Computed values

MgMnRhPt (F-43m); GGA-PBEsol; C12 129.4 GPa; C44 105.3 GPa; maximum spin magnetic moment on a single atom 3.613 μB; polycrystalline Poisson's ratio ν (Hill average) 0.295; longitudinal wave speed c_L in a polycrystal 4.886 km s⁻¹; transverse wave speed c_T in a polycrystalline solid 2.633 km s⁻¹
Mn2CoAl (P4mm, no. 99); GGA-PBEsol (remark: doubtful); C12 130.5 GPa; C13 133.6 GPa; C33 305.8 GPa; C44 153.1 GPa; maximum spin magnetic moment on a single atom 2.096 μB; polycrystalline Poisson's ratio ν (Hill average) 0.234